DFT results

Cl2INa3 in C2/c, #15 by PBEsol → enthalpy of mixing ΔH_mix from the Fm-3m end members NaCl and NaI 32.75 meV per atom